An ordered monolayer of the sulfonic acid C18H38O3S (R-SO3H → RSO3* + H*, R = octadecyl, H* on a surface anion) on bare MgO(100) (3.25 molecules per nm², 2 per cell) was studied in rev-vdW-DF2 (remark: this kind of calculation missed its lab check; such tilts were far too large), where its mean tilt of the tails from the surface normal equals 55 degrees.

the aqueous cleavage of the Si-O bond of SiF3-OHf(OH)3 (a cluster model of a silicate of Hf) by water (helped by H3PO4) (3 further explicit waters, etchant at 1 mol/L, associative path) was studied in ωB97M-V/SMD//B3LYP-D4 (remark: this method missed its lab check; includes the metal's uptake of water; the metal may hold too few waters; forms with a further bridge, which can be much lower, were left out), where its Gibbs energy of the fourth intermediate relative to the separated reactants (adduct, 25 °C) equals -27.3 kJ/mol, its Gibbs energy of the fifth transition state relative to the separated reactants (Si-O breaks, 25 °C) equals -19.9 kJ/mol and its Gibbs energy of the product complex relative to the separated reactants (25 °C) equals -55.0 kJ/mol.

The band of the symmetric N-C stretch of CH3 bonded to N (3 modes per cell) at the reacting site after the step O-SiMe3* + Sn(NMe2)4 → O-Sn(NMe2)3* + SiMe3(NMe2) (earlier: SiMe3(NMe2) binds at O-H and loses NMe2 as HNMe2) on (101)-oriented alpha-cristobalite SiO2 with 4.9 Q3 Si-OH surface sites per nm² (supercell cross-section 1.6 nm²) was studied in r2SCAN+rVV10 (remark: the product may have lower forms), where its mean length of the stretching bonds equals 1.462 Å, its Cartesian force constant between the bond's two atoms (along the bond) equals 19.7 eV/Å² and its share of the named motion in the band equals 63 %.

The O primary knock-on atom (PKA) in hafnia (monoclinic baddeleyite, a < b < c, β = 99°, bonded to 3 Hf, 192-atom supercell at 0 K, recoil along [1 -0.98 0.34], 17° from pointing at a bonded neighbour, impact parameter 0.6 Å to the Hf atom 2.0 Å ahead) was studied in r2SCAN molecular dynamics (remark: the pseudopotentials are a few % off in the closest collision), where its greatest kinetic energy of any other atom (after a recoil of 39.1 eV) equals 6.9 eV and its greatest kinetic energy of any other atom (after a recoil of 42.8 eV) equals 7.6 eV.

Within harmonic transition-state theory on optB88-vdW//rev-vdW-DF2, HCOOH* dissociation into HCO* and OH* on Ru(10-15) with 5.9 preadsorbed C2H5 per nm² (cell cross-section 1.35 nm^2) (remark: the same calculation in rev-vdW-DF2 missed its lab check on clean surfaces' barriers; the layer rearranges into a higher form than its reference, and a lower one may exist; the layer rearranges into a lower form than its reference; the layer has a lower arrangement that the search missed; the barrier may be too high, as the path starts above the reactants' lowest state; the search may have missed a lower arrangement of the layer) is found to have a log10 of the backward rate constant in s⁻¹ (300 °C, per site at unit coverages) of 0.7.

The band of the scissor of AsH2 bonded to Si (one mode per cell) at the reacting site after the step AsH3(g) → AsH2* + H* (at the two atoms of one dimer (bare Si and bare Si)) on clean (001) surface of Si0.25Ge0.75, 2×1-reconstructed (supercell cross-section 2.5 nm²) was studied in DFT (PBEsol) (remark: the product may have lower forms), where its harmonic wavenumber equals 927 cm-1.

Within r2SCAN+rVV10, the RuO2/o-Hf0.5Zr0.5O2/RuO2 stack in short circuit ((001)-oriented Pca2_1 film, O-terminated (100) electrodes) (8 cation planes thick, ordered alloy, rutile RuO2 strained to fit the film, abrupt single-domain model, polarization counted from cubic fluorite, with 1 O added for each outermost cation at its top interface, polarized away from the top interface, at the interface that the polarization points away from) (remark: not checked against measurements; the film reconstructed here) is found to have an areal density of contacts from the film's Zr to the electrode's O of 3.8 per nm², a shortest length of contacts from the film's Zr to the electrode's O of 2.22 Å, a mean length of contacts from the film's Zr to the electrode's O of 2.47 Å, an areal density of contacts from the film's Hf to the electrode's O of 1.3 per nm², a shortest length of contacts from the film's Hf to the electrode's O of 2.33 Å and a mean length of contacts from the film's Hf to the electrode's O of 2.33 Å.

Bi in solid solution in molybdenum disilicide [I4/mmm] (Δμi ≤ 0 and vacancy E_f ≥ 0 as the only bounds on the rich limits, no limits from other compounds) was studied in DFT (r2SCAN) (remark: this method missed its lab check; may not be converged with the cell's size; this route is in doubt), where its equilibrium activation energy of diffusion by Si vacancies, from its most stable site (Mo-rich) equals 1.53 eV and its equilibrium activation energy of diffusion by Si vacancies, from its most stable site (Si-rich) equals 2.24 eV.